tetragonal Ge3N4 (#141), Fe on the Ge site (Fe_Ge) (4-fold site), 1 of 12 replaced by vdW-DF2 → total spin moment per cell 4.001 μ_B, maximum spin magnetic moment on a single atom 3.128 μ_B
HgZn3Se2Te2 (R3m), As substituting for Se (next to 1 Hg and 3 Zn), 12.5% As by DFT-LDA (remark: doubtful) → total spin moment per cell 0.000 μ_B, maximum spin magnetic moment on a single atom 0.000 μ_B
monoclinic GeSe2 (#12), I on the Se site (I_Se), 1 of 24 replaced by r2SCAN+D3(BJ) (remark: doubtful: the moment doesn't fit the electron count, so bands are partly filled on this k-mesh) → total spin moment per cell 0.750 μ_B, maximum spin magnetic moment on a single atom 0.086 μ_B
rhombohedral RbNbCl6 (#166), Se on the Cl site (Se_Cl), 1 of 24 replaced by GGA-PBEsol → total spin moment per cell 1 μ_B, maximum spin magnetic moment on a single atom 0.459 μ_B